Calculated properties

HSE gives Lu3Zn2P3S2 (space group #160) a theoretical band gap of 0.88 eV.

r²SCAN gives Cs2Sr(O2)2 (space group #70) a theoretical band gap of 2.63 eV.

r²SCAN predicts that LiBaPdPb2 (space group #129) has a theoretical band gap of 0.00 eV.

HSE gives CuMnF6 (space group #139) a theoretical band gap of 2.97 eV.

HSE predicts that AgAlS2 (silver aluminum sulfide) (space group #156) has a theoretical band gap of 2.85 eV. In experiments on AgAlS2 (chalcopyrite, I-42d), the band gap is 3.13 eV.

HSE predicts that Tl2HgSe4 (space group Cmc21) has a theoretical band gap of 0.72 eV.

DD-r2SCANH with spin-orbit coupling predicts that Li3Cu3V2O8 (space group #6) has a theoretical band gap of 2.68 eV.

HSE predicts that RbAuSeO4 (space group #11) has a theoretical band gap of 2.18 eV.